Calculated properties

With DFT (PBEsol), we obtain for a manganese atom occupying an iron lattice site (Mn_Fe) (site 2 of 2) in angelellite (Fe4As2O11) in P-1 (on 1 of 8 sublattice sites) (remark: not the ground state) a density of states within about 0.4 eV of the Fermi energy of 0.459 states/eV per atom, a spin polarization ratio near the Fermi energy of -64.30 %, a net μ_spin per cell of 33 Bohr magnetons and a maximum local spin moment of 3.745 Bohr magnetons. Calculations on Sc4ZrO in P-1 with DFT (PBEsol) yield a density of states within about 0.4 eV of the Fermi energy of 1.133 states/eV per atom. Calculations on a lead atom occupying an aluminum lattice site (Pb_Al) in Zr3CuAl3Si2 in P31m (on 1 of 9 sublattice sites) with HSE06 hybrid DFT yield a density of states within about 0.4 eV of the Fermi energy of 0.309 states/eV per atom. Calculations on a niobium atom occupying a tantalum lattice site (Nb_Ta) in TaWSSe3 in P-6m2 (on 1 of 6 sublattice sites) with r2SCAN+rVV10 yield a density of states within about 0.4 eV of the Fermi energy of 0.386 states/eV per atom. Calculations on Cs2RuCl2Br4 in I4/mmm with DFT (PBEsol) yield a density of states within about 0.4 eV of the Fermi energy of 0.465 states/eV per atom, a spin polarization ratio near the Fermi energy of -86.20 % and a maximum local spin moment of 1.298 Bohr magnetons. Calculations on a carbon atom occupying an oxygen lattice site (C_O) in modified-fluorite RuO2 (on 1 of 16 sublattice sites) with HLE17 yield a density of states within about 0.4 eV of the Fermi energy of 0.575 states/eV per atom. Calculations on a germanium atom occupying an antimony lattice site (Ge_Sb) (5-fold site) in Ca2Rh4InSb3 in C222 (on 1 of 9 sublattice sites) with optB88-vdW yield a density of states within about 0.4 eV of the Fermi energy of 0.588 states/eV per atom. With r2SCAN meta-GGA, we obtain for ZrTiGe in I4/mmm a density of states within about 0.4 eV of the Fermi energy of 0.923 states/eV per atom. Calculations on rock-salt NpP with DFT (PBEsol) yield a density of states within about 0.4 eV of the Fermi energy of 2.951 states/eV per atom, a spin polarization ratio near the Fermi energy of 84.71 % and a maximum local spin moment of 3.128 Bohr magnetons. Experiment gives NpP (Fm-3m) an ordered moment of 2.3 μB (NaCl type, for Np, larger of two moments in 3+3- structure). With HSE06 hybrid DFT, we obtain for a neutral vacancy on the gold sublattice (V_Au) in Na3AuIn2 in Fd-3m (supercell size: 24 atoms) a density of states within about 0.4 eV of the Fermi energy of 0.286 states/eV per atom. Calculations on a neutral vacancy on the selenium sublattice (V_Se) in Y8PtSe3S4 in R-3m (supercell size: 32 atoms) with HSEsol yield a density of states within about 0.4 eV of the Fermi energy of 0.417 states/eV per atom. With vdW-DF3-opt2, we obtain for HfScAl3 in C2 a density of states within about 0.4 eV of the Fermi energy of 0.670 states/eV per atom. Calculations on SrCaPdNiAs4 in P1 with DFT (PBEsol) yield a density of states within about 0.4 eV of the Fermi energy of 0.372 states/eV per atom and an E_mix (ref. Sr2PdNiAs4 and Ca2PdNiAs4, both Amm2) of 3.192 meV/atom. Calculations on a neutral vacancy on the aluminum sublattice (V_Al) in ScCu9Al2 in C2/m (supercell size: 36 atoms) with r2SCAN+D3(BJ)-ATM yield a density of states within about 0.4 eV of the Fermi energy of 0.437 states/eV per atom. Calculations on a neutral vacancy on the copper sublattice (V_Cu) in MgCu2Zn10 in P-1 (supercell size: 26 atoms) with r2SCAN meta-GGA yield a density of states within about 0.4 eV of the Fermi energy of 0.287 states/eV per atom. Calculations on a molybdenum atom occupying a tantalum lattice site (Mo_Ta) in TaNb2Al in P4/mmm (on 1 of 8 sublattice sites) with BLYP yield a density of states within about 0.4 eV of the Fermi energy of 0.736 states/eV per atom.